Computed values

[PBEsol ΔSCF on r2SCAN geometries] monoclinic HfO2 [P2_1/c], barium–lithium defect pair (Ba(Hf)–Li(i)), charge -1, atom: Ba with 8 O at 2.37 to 3.28 Å, part of the defect (remark: such values missed their lab check, which had only other elements): core-level Ba 3d binding-energy shift (relative to Ba on Hf's site at charge -2) = 0.36 eV